Crystal; Space group; Case; Functional; Remark; ρ_0λ along c [10⁻¹⁶ Ω m²]
YNi2B2C; I4/mmm; -; PBE; -; 12.40
HfWNbC3; P3m1; on the lattice of HfWVC3; PBE; -; 12.30
LuAu₂B₂C; I4/mmm; in the unit cell of LuNi₂B₂C; PBEsol; -; 11.89
AuCuSnSb; P3m1; in the unit cell of AuCuSnBi; PBE; -; 14.38
AlB2-type ZrB2; P6/mmm; -; PBEsol; -; 24.59
Ru2Al3; I4/mmm; -; PBE; -; 31.44
CaCu5-type SrCu₅; P6/mmm; -; PBEsol; -; 7.156
NbSe₂; P6₃/mmc; pressurized to 3 GPa; PBE+D3(BJ); -; 39.61
PtCuAl; P3m1; in the unit cell of CoCuAl; PBEsol; -; 6.741
Hf2TiCN2; I4/mmm; -; PBEsol; -; 22.48
RuMoN; P4/nmm; in the unit cell of TaMoN; PBEsol; doubtful; 23.03
RuNiGeSi; P4mm; -; PBE; -; 16.88
CrNbMo2C2; P3m1; -; PBEsol; -; 12.67
Ni₃AuAg₂; P3̄m1; -; PBE; -; 8.703
TiMoN; I-4m2; -; PBE; -; 17.08
RuO2; P42/mnm; at 3 GPa; PBE; -; 11.56
LaAl2Ge2; P-3m1; -; PBEsol; -; 57.17
Al3N2P; P3m1; -; PBEsol; doubtful; 50.79
NaRhGe₃; I4mm; -; PBEsol; -; 15.82
ZrRuN2; P-6m2; on the lattice of ZrTiN2; PBE; -; 39.58
SrCu₂Ge₂; I4/mmm; in the unit cell of LaCu₂Ge₂; PBEsol; -; 9.960
Al₂Ir; P4/mmm; -; PBE; -; 15.96
TaAl₃; I4/mmm; in the unit cell of HfAl₃; PBE; -; 36.34
TiCuAl2; R3m; -; PBEsol; -; 30.83